Relaxed structures from a DFT study of a vacancy of Be next to interstitial H in BeO (P63mc)

They can include metastable forms, forms that only their symmetry keeps from distorting, and reference structures, such as a clean host or a free molecule. Many lattices were held, and may come from another functional. Learned potentials proposed many of the starting structures, and made any amorphous part.

A supercell with the defect (51 Be, 1 H and 52 O atoms, charge -1), relaxed in r2SCAN:
104
Lattice="2.6907 -9.321 0 -9.4176 2.3303 0 0 -4.6605 -8.7411" pbc="T T T"
Be -4.037 -10.098 -8.737
Be -1.332 -10.134 -8.719
Be -2.715 -7.733 -8.718
O -0.003 -12.427 -7.086
O -6.726 -10.103 -7.088
O -4.035 -10.098 -7.087
O -1.348 -10.104 -7.087
O 1.346 -10.107 -7.088
O -5.382 -7.769 -7.091
O -2.697 -7.764 -7.087
O -6.73 -5.439 -7.089
O -4.037 -5.435 -7.087
O -1.351 -5.433 -7.086
O -8.073 -3.111 -7.088
O -5.384 -3.109 -7.091
O -0.02 -7.78 -6.956
Be -2.692 -10.877 -6.554
Be 0.007 -10.869 -6.558
Be -6.734 -8.544 -6.56
Be -4.038 -8.544 -6.554
Be 1.304 -8.527 -6.584
Be -0.004 -6.261 -6.584
Be -5.394 -6.21 -6.563
Be -2.684 -6.209 -6.557
Be -6.741 -3.894 -6.565
Be -4.039 -3.883 -6.559
Be -1.342 -3.891 -6.56
Be -8.076 -1.568 -6.56
Be -1.318 -8.528 -6.542
O -0.004 -10.874 -4.905
O -1.367 -8.556 -4.874
O 1.357 -8.551 -4.885
O -6.725 -8.546 -4.906
O -4.038 -8.544 -4.907
O -5.378 -6.213 -4.907
O -2.691 -6.214 -4.901
O -0.004 -6.2 -4.886
O -6.726 -3.887 -4.905
O -4.037 -3.883 -4.904
O -1.347 -3.879 -4.901
O -8.071 -1.553 -4.906
O -5.383 -1.559 -4.905
Be -1.35 -10.098 -4.362
Be 1.348 -10.092 -4.367
Be -5.383 -7.767 -4.368
Be -2.694 -7.771 -4.363
Be 0.002 -7.767 -4.391
Be -6.731 -5.443 -4.37
Be -4.037 -5.439 -4.371
Be -1.338 -5.438 -4.375
Be -8.077 -3.11 -4.369
Be -5.388 -3.11 -4.37
Be -2.691 -3.102 -4.376
Be 0.008 -3.103 -4.362
Be -6.729 -0.778 -4.367
O 1.334 -10.095 -2.73
O -5.37 -7.762 -2.733
O -2.691 -7.761 -2.713
O -0.003 -7.766 -2.72
O -6.721 -5.442 -2.717
O -4.032 -5.433 -2.719
O -1.347 -5.432 -2.718
O -8.068 -3.121 -2.729
O -5.379 -3.108 -2.718
O -2.688 -3.106 -2.722
O 0.003 -3.107 -2.718
O -6.715 -0.771 -2.732
O -4.035 -0.78 -2.714
Be -4.043 -8.548 -2.18
Be -1.343 -8.542 -2.186
Be 1.344 -8.547 -2.183
Be -5.38 -6.221 -2.175
Be -2.69 -6.212 -2.183
Be 0.008 -6.214 -2.189
Be -6.729 -3.888 -2.177
Be -4.035 -3.882 -2.184
Be -1.329 -3.874 -2.233
Be -5.385 -1.55 -2.173
Be -2.684 -1.547 -2.182
Be -8.061 -1.559 -2.138
Be 0.002 -1.544 -2.138
O -7.972 -1.627 -0.58
O -0.013 -1.428 -0.58
O -1.348 -8.54 -0.533
O 1.331 -8.518 -0.534
O -5.361 -6.199 -0.532
O -2.684 -6.209 -0.531
O -0.004 -6.211 -0.535
O -6.707 -3.907 -0.533
O -4.02 -3.879 -0.532
O -1.369 -3.895 -0.547
O -5.357 -1.553 -0.532
O -2.689 -1.549 -0.533
O -6.728 0.775 -0.54
H -0.552 -3.425 -0.227
Be -2.705 -7.778 -0.003
Be 0.004 -7.762 -0.001
Be -6.721 -5.444 -0.006
Be 1.358 -5.404 -0.011
Be -5.386 -3.103 -0.005
Be -6.778 -0.797 -0.012
Be -4.036 -0.772 -0.001
Be -1.308 -0.78 -0.01
Be -8.113 1.518 -0.012

A supercell with the defect (51 Be, 1 H and 52 O atoms, charge -1), relaxed in HSE06:
104
Lattice="2.6907 -9.321 0 -9.4176 2.3303 0 0 -4.6605 -8.7411" pbc="T T T"
Be -4.037 -10.098 -8.737
Be -1.334 -10.135 -8.72
Be -2.716 -7.734 -8.718
O -0.003 -12.427 -7.086
O -6.725 -10.102 -7.088
O -4.035 -10.097 -7.087
O -1.349 -10.103 -7.087
O 1.346 -10.106 -7.088
O -5.381 -7.769 -7.091
O -2.697 -7.764 -7.086
O -6.729 -5.439 -7.089
O -4.036 -5.435 -7.087
O -1.351 -5.432 -7.085
O -8.073 -3.111 -7.088
O -5.384 -3.109 -7.091
O -0.02 -7.78 -6.95
Be -2.692 -10.877 -6.554
Be 0.006 -10.868 -6.558
Be -6.733 -8.544 -6.56
Be -4.038 -8.543 -6.554
Be 1.305 -8.527 -6.579
Be -0.004 -6.259 -6.58
Be -5.394 -6.21 -6.563
Be -2.683 -6.209 -6.557
Be -6.741 -3.894 -6.566
Be -4.039 -3.883 -6.559
Be -1.343 -3.89 -6.56
Be -8.076 -1.568 -6.56
Be -1.319 -8.529 -6.538
O -0.004 -10.874 -4.905
O -1.367 -8.557 -4.872
O 1.357 -8.551 -4.885
O -6.725 -8.546 -4.907
O -4.038 -8.544 -4.907
O -5.378 -6.213 -4.907
O -2.691 -6.214 -4.901
O -0.004 -6.2 -4.885
O -6.726 -3.887 -4.906
O -4.037 -3.884 -4.904
O -1.347 -3.879 -4.901
O -8.07 -1.553 -4.906
O -5.383 -1.56 -4.905
Be -1.35 -10.099 -4.362
Be 1.348 -10.092 -4.368
Be -5.383 -7.767 -4.369
Be -2.695 -7.77 -4.362
Be 0.001 -7.767 -4.392
Be -6.73 -5.443 -4.369
Be -4.037 -5.439 -4.371
Be -1.339 -5.438 -4.374
Be -8.076 -3.11 -4.369
Be -5.388 -3.11 -4.37
Be -2.692 -3.102 -4.376
Be 0.008 -3.103 -4.362
Be -6.728 -0.778 -4.368
O 1.334 -10.095 -2.73
O -5.37 -7.762 -2.734
O -2.691 -7.761 -2.712
O -0.003 -7.766 -2.72
O -6.721 -5.441 -2.717
O -4.032 -5.433 -2.719
O -1.347 -5.432 -2.718
O -8.068 -3.121 -2.73
O -5.379 -3.108 -2.718
O -2.689 -3.106 -2.723
O 0.003 -3.107 -2.718
O -6.714 -0.771 -2.733
O -4.035 -0.78 -2.713
Be -4.043 -8.548 -2.18
Be -1.343 -8.542 -2.186
Be 1.344 -8.546 -2.183
Be -5.38 -6.22 -2.175
Be -2.69 -6.212 -2.183
Be 0.008 -6.214 -2.189
Be -6.729 -3.888 -2.177
Be -4.035 -3.882 -2.184
Be -1.33 -3.874 -2.234
Be -5.385 -1.55 -2.174
Be -2.684 -1.547 -2.182
Be -8.059 -1.56 -2.141
Be 0.002 -1.541 -2.14
O -7.968 -1.63 -0.582
O -0.013 -1.424 -0.582
O -1.348 -8.54 -0.533
O 1.33 -8.517 -0.535
O -5.361 -6.199 -0.532
O -2.685 -6.21 -0.531
O -0.004 -6.211 -0.536
O -6.707 -3.908 -0.533
O -4.022 -3.879 -0.532
O -1.373 -3.897 -0.548
O -5.356 -1.554 -0.532
O -2.689 -1.549 -0.533
O -6.728 0.774 -0.54
H -0.559 -3.429 -0.231
Be -2.706 -7.779 -0.003
Be 0.003 -7.761 -0.001
Be -6.721 -5.445 -0.005
Be 1.361 -5.407 -0.012
Be -5.386 -3.103 -0.005
Be -6.774 -0.799 -0.013
Be -4.034 -0.773 0
Be -1.309 -0.777 -0.011
Be -8.112 1.521 -0.013

A supercell with the defect (51 Be, 1 H and 52 O atoms, charge -1), relaxed in PBEsol:
104
Lattice="2.6907 -9.321 0 -9.4176 2.3303 0 0 -4.6605 -8.7411" pbc="T T T"
Be -4.036 -10.098 -8.737
Be -1.331 -10.126 -8.721
Be -2.708 -7.735 -8.719
O -0.003 -12.427 -7.087
O -6.726 -10.103 -7.089
O -4.035 -10.098 -7.087
O -1.349 -10.103 -7.087
O 1.346 -10.107 -7.089
O -5.381 -7.769 -7.092
O -2.697 -7.765 -7.086
O -6.729 -5.44 -7.09
O -4.037 -5.435 -7.087
O -1.352 -5.432 -7.086
O -8.073 -3.111 -7.089
O -5.384 -3.109 -7.091
O -0.022 -7.781 -6.967
Be -2.692 -10.877 -6.554
Be 0.005 -10.869 -6.557
Be -6.733 -8.545 -6.561
Be -4.038 -8.544 -6.554
Be 1.305 -8.528 -6.584
Be -0.006 -6.258 -6.584
Be -5.394 -6.211 -6.563
Be -2.684 -6.21 -6.556
Be -6.741 -3.894 -6.565
Be -4.039 -3.883 -6.558
Be -1.344 -3.89 -6.559
Be -8.076 -1.568 -6.56
Be -1.322 -8.53 -6.542
O -0.005 -10.874 -4.905
O -1.368 -8.557 -4.875
O 1.356 -8.552 -4.89
O -6.726 -8.547 -4.909
O -4.039 -8.544 -4.908
O -5.379 -6.213 -4.908
O -2.692 -6.214 -4.901
O -0.004 -6.2 -4.89
O -6.727 -3.887 -4.907
O -4.038 -3.884 -4.904
O -1.348 -3.879 -4.902
O -8.071 -1.553 -4.908
O -5.384 -1.56 -4.905
Be -1.351 -10.1 -4.362
Be 1.347 -10.093 -4.369
Be -5.384 -7.768 -4.37
Be -2.696 -7.77 -4.362
Be 0 -7.768 -4.394
Be -6.731 -5.443 -4.37
Be -4.038 -5.439 -4.37
Be -1.34 -5.438 -4.374
Be -8.077 -3.11 -4.371
Be -5.388 -3.111 -4.369
Be -2.692 -3.103 -4.374
Be 0.007 -3.104 -4.363
Be -6.729 -0.778 -4.368
O 1.335 -10.097 -2.731
O -5.372 -7.764 -2.733
O -2.692 -7.762 -2.713
O -0.003 -7.767 -2.723
O -6.722 -5.441 -2.718
O -4.033 -5.434 -2.719
O -1.347 -5.432 -2.717
O -8.069 -3.119 -2.731
O -5.379 -3.108 -2.717
O -2.688 -3.107 -2.721
O 0.005 -3.106 -2.721
O -6.717 -0.772 -2.732
O -4.036 -0.78 -2.713
Be -4.043 -8.548 -2.18
Be -1.344 -8.542 -2.187
Be 1.343 -8.548 -2.184
Be -5.381 -6.222 -2.175
Be -2.69 -6.212 -2.183
Be 0.008 -6.215 -2.189
Be -6.73 -3.887 -2.177
Be -4.035 -3.882 -2.183
Be -1.327 -3.873 -2.225
Be -5.387 -1.551 -2.173
Be -2.685 -1.548 -2.181
Be -8.063 -1.559 -2.142
Be 0.002 -1.545 -2.141
O -7.984 -1.623 -0.577
O -0.015 -1.442 -0.576
O -1.348 -8.539 -0.534
O 1.33 -8.521 -0.535
O -5.362 -6.203 -0.532
O -2.683 -6.207 -0.531
O -0.003 -6.213 -0.537
O -6.709 -3.908 -0.533
O -4.02 -3.879 -0.532
O -1.36 -3.889 -0.544
O -5.361 -1.553 -0.531
O -2.691 -1.548 -0.533
O -6.728 0.775 -0.539
H -0.525 -3.409 -0.216
Be -2.705 -7.776 -0.003
Be 0.002 -7.761 0
Be -6.722 -5.447 -0.005
Be 1.357 -5.408 -0.011
Be -5.386 -3.103 -0.004
Be -6.777 -0.797 -0.012
Be -4.036 -0.772 0.001
Be -1.312 -0.78 -0.009
Be -8.112 1.518 -0.011

A supercell with the defect (51 Be, 1 H and 52 O atoms, charge -1), relaxed in RPBE:
104
Lattice="2.6907 -9.321 0 -9.4176 2.3303 0 0 -4.6605 -8.7411" pbc="T T T"
Be -4.037 -10.098 -8.737
Be -1.331 -10.129 -8.72
Be -2.71 -7.734 -8.718
O -0.003 -12.427 -7.086
O -6.726 -10.103 -7.089
O -4.035 -10.098 -7.087
O -1.349 -10.102 -7.087
O 1.346 -10.106 -7.089
O -5.381 -7.769 -7.092
O -2.696 -7.765 -7.086
O -6.729 -5.439 -7.09
O -4.036 -5.435 -7.087
O -1.351 -5.432 -7.086
O -8.073 -3.111 -7.089
O -5.384 -3.108 -7.091
O -0.02 -7.78 -6.973
Be -2.692 -10.877 -6.554
Be 0.006 -10.868 -6.558
Be -6.733 -8.544 -6.561
Be -4.038 -8.544 -6.554
Be 1.304 -8.527 -6.585
Be -0.005 -6.259 -6.586
Be -5.394 -6.211 -6.563
Be -2.684 -6.21 -6.557
Be -6.741 -3.894 -6.565
Be -4.039 -3.883 -6.558
Be -1.343 -3.89 -6.559
Be -8.076 -1.568 -6.56
Be -1.32 -8.529 -6.543
O -0.004 -10.874 -4.905
O -1.367 -8.556 -4.876
O 1.356 -8.551 -4.89
O -6.726 -8.546 -4.908
O -4.039 -8.544 -4.907
O -5.379 -6.213 -4.908
O -2.692 -6.214 -4.901
O -0.004 -6.201 -4.89
O -6.726 -3.887 -4.906
O -4.037 -3.884 -4.904
O -1.347 -3.879 -4.902
O -8.071 -1.553 -4.907
O -5.383 -1.56 -4.905
Be -1.35 -10.099 -4.362
Be 1.348 -10.093 -4.369
Be -5.384 -7.767 -4.369
Be -2.695 -7.77 -4.362
Be 0.001 -7.767 -4.395
Be -6.731 -5.443 -4.371
Be -4.037 -5.439 -4.371
Be -1.339 -5.438 -4.374
Be -8.077 -3.11 -4.371
Be -5.388 -3.11 -4.369
Be -2.691 -3.103 -4.375
Be 0.008 -3.104 -4.363
Be -6.729 -0.778 -4.368
O 1.336 -10.097 -2.73
O -5.372 -7.764 -2.733
O -2.692 -7.761 -2.712
O -0.003 -7.767 -2.723
O -6.722 -5.441 -2.718
O -4.033 -5.434 -2.719
O -1.346 -5.432 -2.717
O -8.068 -3.118 -2.73
O -5.379 -3.108 -2.717
O -2.688 -3.106 -2.72
O 0.005 -3.106 -2.72
O -6.717 -0.771 -2.732
O -4.036 -0.78 -2.713
Be -4.043 -8.548 -2.179
Be -1.343 -8.542 -2.187
Be 1.344 -8.548 -2.184
Be -5.381 -6.222 -2.175
Be -2.69 -6.212 -2.183
Be 0.008 -6.214 -2.189
Be -6.73 -3.887 -2.177
Be -4.035 -3.882 -2.183
Be -1.327 -3.873 -2.228
Be -5.387 -1.551 -2.173
Be -2.685 -1.547 -2.181
Be -8.063 -1.558 -2.139
Be 0.002 -1.546 -2.139
O -7.988 -1.619 -0.574
O -0.014 -1.448 -0.574
O -1.348 -8.539 -0.534
O 1.331 -8.521 -0.535
O -5.363 -6.203 -0.532
O -2.683 -6.207 -0.531
O -0.003 -6.212 -0.536
O -6.709 -3.907 -0.533
O -4.02 -3.879 -0.532
O -1.362 -3.89 -0.544
O -5.361 -1.552 -0.531
O -2.69 -1.548 -0.533
O -6.728 0.775 -0.539
H -0.538 -3.417 -0.219
Be -2.705 -7.776 -0.003
Be 0.003 -7.762 0
Be -6.722 -5.447 -0.005
Be 1.357 -5.405 -0.011
Be -5.386 -3.103 -0.004
Be -6.778 -0.796 -0.012
Be -4.036 -0.772 0
Be -1.309 -0.782 -0.009
Be -8.112 1.517 -0.011
